DFT results

1. hexafluoroacetylacetone (enol) adsorbed on bare α-Al2O3(0001), non-dissociative adsorption, θ = 0.73 nm⁻²: r²SCAN+rVV10 (remark: at best metastable, as a reacted form is lower in r2SCAN+rVV10; a bond of the surface opens) shortest adsorbate–surface F–Al distance 1.98 Å, shortest adsorbate–surface O–Al distance 1.81 Å, shortest adsorbate–surface C–O distance 1.46 Å, largest Δd(C-O) on adsorption 0.155 Å, largest Δd(C-F) on adsorption 0.122 Å, largest C-C bond length change upon adsorption 0.072 Å
2. Mo in Im-3m, migration of the He interstitial, path: the lowest for long-range travel: PBEsol migration barrier Em 0.07 eV